Computed values

Cu_i in polar orthorhombic ZrO2 was studied in r2SCAN with HSE06 band edges (remark: a lower state may be missing; the carriers may be the host's own; a further charge may be stable), where its highest stable defect charge state equals 3 e and its minimum stable charge q_min equals -1 e.
the gas-phase dissociation Zn(O2CH)⁻ (rearranged) → Zn + O2CH⁻ was studied in ωB97M-V//ωB97X-D3(BJ) (remark: not checked against measurements), where its ΔE of dissociation at 0 K equals 0.63 eV.
Within harmonic transition-state theory on RPBE//rev-vdW-DF2, the elementary step *SiI + *H → *HI + *Si on the Si-terminated (011) surface of IrSi (b < a < c setting) (remark: no saddle, and the path may rise further) is found to have a log10 of the reverse rate constant in s⁻¹ at 300 °C, per site at unit coverages of 13.1.
An O atom (bonded to 4 In; 2.71 Å from the defect) at an O vacancy holding one H (charge +1; as H on metal; the missing O was bonded to 4 In; nearest metals In at 2.1 Å, In at 2.2 Å, In at 2.6 Å, In at 3.0 Å and In at 3.5 Å) in amorphous indium zinc oxide with an atomic In:Zn ratio of 2:1 was studied in DFT-r2SCAN (remark: such values missed their lab check; a learned potential made the glass), where its NQCC C_Q for ¹⁷O equals -2.18 MHz and its quadrupolar asymmetry parameter η_Q equals 0.26.
Within ωB97M-V//ωB97X-D3(BJ), Y(SiH3)Cl2 → Y(SiH3)Cl + Cl (gas phase) (remark: not checked against measurements) is found to have a BDE(0 K) of 5.42 eV.
Within optB88-vdW//rev-vdW-DF2, SiClI3 adsorbate on TaSi2(10-12), Si-terminated (remark: the same calculation in rev-vdW-DF2 missed its lab check on binding energies) is found to have a Gibbs adsorption energy within the harmonic approximation at 200 °C and 10 Pa of 0.56 eV, a Gibbs adsorption energy within the harmonic approximation at 300 °C and 10 Pa of 0.83 eV and a Gibbs adsorption energy within the harmonic approximation at 400 °C and 10 Pa of 1.09 eV.
An In atom (with a share of the trapped electrons; neighbours O at 2.20, 2.26, 2.30 and 2.33 Å; nearest metal Zn at 2.67 Å; 1.78 Å from the defect) at an O vacancy holding one H (charge -1; as H on metal; the missing O was bonded to 1 In, 1 Ga and 1 Zn; nearest metals In at 1.8 Å, Zn at 1.9 Å, Ga at 2.1 Å, In at 2.7 Å and In at 3.5 Å) in InGaZnO4 in the amorphous state was studied in DFT-r2SCAN (remark: not checked against measurements; a learned potential made the glass; it may ionize in a larger cell; metals trap two of the electrons, and in HSE06 such forms are almost never as stable as charge +1; without the cell's charged background, about 0.2 eV higher per unit of positive charge; with the core hole its sign may differ), where its initial-state ΔBE(In 1s) vs. the In mean in the defect-free film equals 0.32 eV and its In 1s binding energy shift in the initial-state approximation, relative to the same atom without the defect equals -0.15 eV.
Within ωB97M-V//ωB97X-D3(BJ), the complex formed by MoOF4 and Si(NH2)4 before they react in the gas phase to yield Mo(NHSi(NH2)3)(OH)F4 (singlet; second reactant: a molecular model of an amino group; surface modeled: silicon nitride) (remark: not checked against measurements) is found to have an enthalpy at 298 K with respect to the infinitely separated reactants of -67.4 kJ/mol.